The removal of one surface atom as Si(g) on N adsorbed on clean Si(100)-p(2×2) with tilted dimers, 10.2 atoms/nm² (in-plane supercell area: 1.18 nm2) was studied in r2SCAN+rVV10 (remark: not checked against measurements; a rebuilt layer, which a real surface needn't reach; an upper bound), where its removal energy (at the easiest site found, with any ligands taken from the surface) equals 3.87 eV. Within r2SCAN+rVV10, the removal of one surface atom as TiF4(g) on fluorinated anatase TiO2(001), with 4.7 terminal F per nm², after replacing 3.1 O per nm² by 2 F each (1.28 nm² cell) (remark: not checked against measurements; a rebuilt layer, which a real surface needn't reach; an upper bound) is found to have a removal energy (at the easiest site found, with any ligands taken from the surface) of 3.90 eV. The removal of one surface atom as GeO(g) on H-passivated Ge(111), one H per top Ge, with 1.6 nm⁻² O added by adsorption (in-plane supercell area: 1.25 nm2) was studied in HSE06//r2SCAN+rVV10 (remark: not checked against measurements; an upper bound), where its removal energy (at the easiest site found, with any ligands taken from the surface) equals 4.23 eV.